Computed values

With PBE, we obtain for Sc2Hf5O13 (P1) a magnetic moment of 0.0 μB/atom.
Calculations on GdBi2O4F (R-3m) with r²SCAN yield a magnetic moment of 0.0 μB/atom.
With r2SCAN+U, we obtain for Au2F15V2 (P-1) (remark: the magnetic order is undecided) a magnetic moment of 0.0 μB/atom.
With PBE, we obtain for CuGdOSe (P4/nmm) a magnetic moment of 0.0 μB/atom.